DFT results

According to PBEsol, YScZnNi (space group F-43m) has a density of states within about 0.2 eV of the Fermi level of 0.638 states/eV per atom, a mean Fermi velocity of 4.009 10⁵ m/s, a shear modulus (Hill average) of 22.69 GPa, a Young's modulus (Hill average) of 62.71 GPa, an elastic constant C11 of 135.2 GPa and an elastic constant C12 of 65.06 GPa. According to SCAN, Sc2RuAl (space group P4/mmm) (under an applied pressure of 1.5 GPa) has a density of states within about 0.2 eV of the Fermi level of 0.388 states/eV per atom and a mean Fermi velocity of 5.187 10⁵ m/s.